Simulation summary

DFT (r2SCAN) predicts that orthorhombic C1 P1 Zr3 (#63) has a states at the Fermi level per eV per atom of its element (Zr 4d) of 0.55, a states at the Fermi level per eV per atom of its element (C 2p) of 0.079 and a states at the Fermi level per eV per atom of its element (P 3p) of 0.059.
DFT (r2SCAN) predicts that PtCuAgAu (P4mm) has a states at the Fermi level per eV per atom of its element (Pt 5d) of 0.41, a states at the Fermi level per eV per atom of its element (Cu 3d) of 0.17, a states at the Fermi level per eV per atom of its element (Ag 4d) of 0.063 and a states at the Fermi level per eV per atom of its element (Au 5d) of 0.051.
r2SCAN+U predicts that K2FeIrO6 (Fm-3m) has a states at the Fermi level per eV per atom of its element (Fe 3d) of 0.080, a states at the Fermi level per eV per atom of its element (Ir 5d) of 1.40 and a states at the Fermi level per eV per atom of its element (O 2p) of 0.43.
r2SCAN+rVV10 predicts that monoclinic Sb1 Sn2 Te3 Y6 (#12) has a states at the Fermi level per eV per atom of its element (Te 5p) of 0.046.
DFT (r2SCAN) gives hexagonal In12 Pd7 Sr2 (#174) a states at the Fermi level per eV per atom of its element (Sr 4d) of 0.32, a states at the Fermi level per eV per atom of its element (Pd 4d) of 0.17, a states at the Fermi level per eV per atom of its element (In 5s) of 0.052 and a states at the Fermi level per eV per atom of its element (In 5p) of 0.37.
DFT (r2SCAN) predicts that monoclinic Pd4 Ti2 Zn3 (#12) has a states at the Fermi level per eV per atom of its element (Ti 3d) of 1.19, a states at the Fermi level per eV per atom of its element (Pd 4d) of 0.16 and a states at the Fermi level per eV per atom of its element (Zn 3d) of 0.009.
DFT (r2SCAN) predicts that monoclinic Au2 Ga3 Mg2 (#12) has a states at the Fermi level per eV per atom of its element (Au 5d) of 0.080, a states at the Fermi level per eV per atom of its element (Ga 4s) of 0.076 and a states at the Fermi level per eV per atom of its element (Ga 4p) of 0.33.
DFT (r2SCAN) gives Sc2ZrNi9 (P63/mmc) a states at the Fermi level per eV per atom of its element (Sc 3d) of 0.41, a states at the Fermi level per eV per atom of its element (Zr 4d) of 0.75 and a states at the Fermi level per eV per atom of its element (Ni 3d) of 0.78.
DFT (r2SCAN) gives monoclinic Co13 Ga9 (#12) a states at the Fermi level per eV per atom of its element (Co 3d) of 0.77, a states at the Fermi level per eV per atom of its element (Ga 4s) of 0.034 and a states at the Fermi level per eV per atom of its element (Ga 4p) of 0.21.
DFT (r2SCAN) gives La5RhAg4 (P4/mmm) a states at the Fermi level per eV per atom of its element (La 5d) of 1.15, a states at the Fermi level per eV per atom of its element (La 4f) of 0.12, a states at the Fermi level per eV per atom of its element (Rh 4d) of 0.36 and a states at the Fermi level per eV per atom of its element (Ag 4d) of 0.074.
DFT (r2SCAN) predicts that PtGaSn (F-43m) has a states at the Fermi level per eV per atom of its element (Pt 5d) of 0.13, a states at the Fermi level per eV per atom of its element (Ga 4s) of 0.052, a states at the Fermi level per eV per atom of its element (Ga 4p) of 0.27, a states at the Fermi level per eV per atom of its element (Sn 5s) of 0.043 and a states at the Fermi level per eV per atom of its element (Sn 5p) of 0.32.
DFT (r2SCAN) predicts that tetragonal Co1 Mo1 Ti6 (#139) has a states at the Fermi level per eV per atom of its element (Ti 3d) of 0.93, a states at the Fermi level per eV per atom of its element (Mo 4d) of 0.55 and a states at the Fermi level per eV per atom of its element (Co 3d) of 0.56.
DFT (r2SCAN) predicts that La2FeB10 (Pbam) has a states at the Fermi level per eV per atom of its element (La 5d) of 0.35, a states at the Fermi level per eV per atom of its element (La 4f) of 0.066, a states at the Fermi level per eV per atom of its element (Fe 3d) of 0.66 and a states at the Fermi level per eV per atom of its element (B 2p) of 0.063.
DFT (r2SCAN) gives orthorhombic Ba2 Zn3 (#64) a states at the Fermi level per eV per atom of its element (Ba 5d) of 1.07 and a states at the Fermi level per eV per atom of its element (Zn 3d) of 0.007.
DFT (r2SCAN) predicts that trigonal As7 Pd12 Y2 (#147) has a states at the Fermi level per eV per atom of its element (Y 4d) of 0.62, a states at the Fermi level per eV per atom of its element (Pd 4d) of 0.38, a states at the Fermi level per eV per atom of its element (As 4s) of 0.051 and a states at the Fermi level per eV per atom of its element (As 4p) of 0.49.
DFT (r2SCAN) gives orthorhombic Ba1 Ir1 Sn2 (#63) a states at the Fermi level per eV per atom of its element (Ba 5d) of 0.36, a states at the Fermi level per eV per atom of its element (Ir 5d) of 0.49, a states at the Fermi level per eV per atom of its element (Sn 5s) of 0.043 and a states at the Fermi level per eV per atom of its element (Sn 5p) of 0.34.